Calculated properties

## gaseous Si(OMe)3(Me-amd), name: (N,N'-dimethylacetamidinato)trimethoxysilane
ωB97M-V//ωB97X-D3(BJ) results
remark: the ion is at best metastable
C 2p character of the excess-electron orbital in the relaxed anion: 44 %
N 2p character of the excess-electron orbital in the relaxed anion: 26 %
H 1s character of the excess-electron orbital in the relaxed anion: 10 %
C 2s character of the excess-electron orbital in the relaxed anion: 6 %
Si 3p character of the excess-electron orbital in the relaxed anion: 4 %
proportion of the added electron's orbital lying outside the occupied shells of the free atoms at the optimized anion geometry: 8 %

## gaseous LaCl3(py), name: trichloro(pyridine)lanthanum
ωB97M-V//ωB97X-D3(BJ) results
C 2p character of the excess-electron orbital in the relaxed anion: 71 %
N 2p character of the excess-electron orbital in the relaxed anion: 22 %
root-mean-square radius of the excess electron's orbital at the optimized anion geometry: 2.1 Å